Computed values

[r2SCAN meta-GGA] Dy2CO (R-3m): average volume per atom = 15.2 Å3/atom
[r2SCAN meta-GGA] Na5Ag2Tl5 (R-3m): average volume per atom = 25.6 Å3/atom
[r2SCAN meta-GGA] RuMo2Se4 (P-1): average volume per atom = 21.8 Å3/atom
[vdW-DF-cx] CuRuO4 (Pnc2): average volume per atom = 10.1 Å3/atom